Simulation summary

| formula | space group | method | result |
|---|---|---|---|
| monoclinic strontium indium chloride (Sr3In2Cl8) | C2/m | HSE06 | calculated least direct gap 4.53 eV; calculated band gap with spin-orbit coupling 4.36 eV |
| La3Co7B2 | C2/m | r2SCAN | electrons per atom (filled shells, B 2p) 2.7; band centre from the Fermi level (filled shells, B 2p) -3.78 eV |
| tetragonal calcium ruthenium iridium boride (CaRuIrB2) | I-4m2 | r2SCAN | resistivity times mean free path along worst axis 39.3 ×10⁻¹⁶ Ω m² |
| Ir3Ge | I4/mcm | r2SCAN | shear modulus 119 GPa; Young's modulus 315 GPa; Poisson ratio 0.33; density 18.9 g/cm³; hydrostatic bulk modulus 303 GPa; universal anisotropy index 0.06 |
| MgScSe2 | R-3m | r2SCAN | interband ε2 (0.5 eV) 11; interband ε2 (0.75 eV) 4.2; interband ε2 (1 eV) 3.3; interband ε2 (1.25 eV) 2.4; interband ε2 (1.5 eV) 2.0; interband ε2 (2 eV) 1.4 |
| monoclinic C8H6Cl2HgN4 | P2/c | r²SCAN+rVV10 | bulk over shear modulus 3.00; longitudinal sound speed 3.13 km/s; transverse sound speed 1.50 km/s; mean sound speed 1.69 km/s; Debye temperature 222 K; minimum lattice thermal conductivity 0.67 W/(m K) |
| monoclinic zinc beryllium telluride (ZnBeTe2) | Cm | HSE06 | calculated least direct gap 2.68 eV; calculated band gap with spin-orbit coupling 2.29 eV; calculated least direct gap with spin-orbit coupling 2.41 eV |
| tetragonal lanthanum manganese germanide (LaMnGe3) | I4mm | r2SCAN | volume 20.2 Å³ per atom |